Simulation summary

HISS predicts that the (100) MnFe2Ni surface (space group I4/mmm, #139) (6.9 Å film) (remark: doubtful) has a work function of 3.9 eV. r²SCAN+rVV10 predicts that the (11-20) surface of CoNiCu6 (space group P3m1) (6.2 Å film) has a work function of 4.5 eV. BEEF-vdW gives an ultrathin sheet of VSn2S6 (space group R-3, #148) (1 layer) (remark: doubtful) a work function of 6.5 eV. BEEF-vdW predicts that the (110) Heusler ZrNi2Ga surface (10.7 Å film) has a work function of 4.1 eV. r²SCAN+SOC gives the (0001) surface of In2Te (space group P-3m1) (11.0 Å film) (remark: doubtful) a work function of 3.5 eV. HSEsol gives the (110) Zr4Ru surface (space group I4/m, #87) (11.0 Å film) a work function of 3.7 eV. r²SCAN+SOC gives the (100) LaPdZn2Si surface (space group Imm2, #44) (8.5 Å film) a work function of 3.4 eV. r²SCAN+rVV10 predicts that the (11-20) Ni2AgIn2 surface (space group P-3m1, #164) (8.6 Å film) has a work function of 4.6 eV. DFT-HSE06 gives the (110) TiPt2Cu surface (space group P4/mmm, #123) (11.4 Å film) a work function of 4.8 eV. DFT-PBEsol predicts that the (111) surface plane of cesium hexabromouranate(IV) (space group Fm-3m, #225) (6.4 Å film) (remark: doubtful) has a work function of 4.1 eV. DFT (LDA) predicts that the (100) surface of HfRhPtIn (space group I-4m2) (8.4 Å film) has a work function of 4.3 eV. WC predicts that the (010) Au2Cu surface (space group Pnma, #62) (6.0 Å film) has a work function of 4.9 eV. DFT-PBEsol gives the (010) VW2Si6 surface (space group Immm, #71) (3.9 Å film) a work function of 4.4 eV. DFT-PBEsol gives the (100) Ti5ZnGa2 surface (space group I4/mmm, #139) (4.0 Å film) a work function of 4.0 eV. DFT-HSE06 gives the (001) La3Ru2Cu4 surface (space group C2/m, #12) (8.0 Å film) a work function of 3.3 eV. DFT-HSE06 predicts that the (010) surface of Hf3Rh2PdGaAl2 (space group Amm2) (6.2 Å film) has a work function of 4.2 eV. DFT-r2SCAN gives the (110) ErPd2In surface (space group Fm-3m, #225) (9.4 Å film) a work function of 3.6 eV. HSE12s gives the (11-20) WTiSi2C4 surface (space group P3m1, #156) (4.7 Å film) a work function of 4.3 eV. DFT (LDA) predicts that a (11-20) thin film of titanium sesquioxide (about 8 Å thick, with S for the outermost O) has a work function of 5.1 eV. optPBE-vdW gives the (101) surface of Fe4Co3 (space group I4/mmm) (8.3 Å film) a work function of 4.3 eV. DFT-PBEsol gives the (10-10) surface of CaAg4ZnGa2 (space group R-3m) (3.9 Å film) (remark: doubtful) a work function of 3.5 eV. DFT (LDA) predicts that the (11-20) Sc2SiS surface (space group R-3m, #166) (5.5 Å film) has a work function of 4.1 eV. DFT-PBEsol predicts that the (010) MgLa2Co2 surface (space group C2/m, #12) (11.4 Å film) has a work function of 3.4 eV. DFT-PBEsol gives the (110) TiV2Cr surface (space group P4/mmm, #123) (4.1 Å film) a work function of 4.5 eV. TM predicts that the (110) IrRh2Pt surface (space group P4/mmm, #123) (7.6 Å film) has a work function of 5.4 eV. DFT-PBEsol gives the (100) PdAu4Ag3 surface (space group I4/mmm, #139) (4.0 Å film) (remark: doubtful) a work function of 5.0 eV. DFT-PBEsol gives the (110) Fr3Bi surface (space group Fm-3m, #225) (6.6 Å film) a work function of 2.0 eV. DFT-r2SCAN gives the (0001) Fe2Co3 surface (space group R-3m, #166) (4.0 Å film) a work function of 4.1 eV. DFT-PBEsol predicts that the (100) BaMgCu surface (space group P4/nmm, #129) (10.8 Å film) has a work function of 3.0 eV. DFT-PBEsol gives the (11-20) RhCu3Al6 surface (space group P3m1, #156) (4.1 Å film) a work function of 4.7 eV. DFT-r2SCAN gives the (11-20) surface of Mn3Fe4 (space group R3m) (4.9 Å film) (remark: not the ground state) a work function of 3.9 eV. DFT-HSE06 predicts that the (100) MgLa2 surface (space group Cmcm, #63) (3.8 Å film) has a work function of 2.9 eV.